Calculated properties

The initial uptake of tetrakis(dimethylamido)hafnium after the inhibitor acetic acid (100 Pa; a layer with a one-molecule gap in each cell wherever it stays) on bare W(110) versus AlN(0001), with NH2 on three in four of the top Al atoms and NH3 on the rest (under 10 Pa of precursor) was studied in transition-state theory on optB88-vdW//r²SCAN+rVV10 (no better than guessing on published processes) (remark: r2SCAN+rVV10 missed its lab check on sticking probabilities; first steps on ideal surfaces, not a film's selectivity; this approach missed its lab check on selectivity; uptake on W(110) is rough), where its base-10 logarithm of the uptake rate on W(110) relative to AlN at 150 °C equals -21.0, its base-10 logarithm of the uptake rate on W(110) relative to AlN at 250 °C equals -17.5 and its base-10 logarithm of the uptake rate on W(110) relative to AlN at 350 °C equals -15.0.